| Formula | Theory | Nearest-neighbour distance to Ta at the saddle point for the most facile hop [Å] | Vertical distance above the clean surface's outermost atom at the saddle of the minimum-barrier hop [Å] | q_Bader(TS), lowest-barrier hop [e] | Absolute Hirshfeld spin moment of the adatom at the saddle point of the easiest hop [μB] |
|---|---|---|---|---|---|
| isolated Mo adatom on Ta(110) under 1.5% biaxial compressive strain | r²SCAN+rVV10 | 2.42 | 1.82 | -0.40 | 0.74 |